| Formula | Symmetry | System | Theory | Result |
|---|---|---|---|---|
| monoclinic TiWO$_{5}$ | Pm, no. 6 | at 2.5 GPa | GGA-PBEsol | longest W–X distance (X = first-shell neighbor) 2.104 Å; volume strain ε$_{V}$ -1.671 % |
| cubic CsRbAuInCl$_{6}$ | F$\bar{4}$3m, no. 216 | - | GGA-PBEsol | E$_{form}$ -1.31 eV per atom |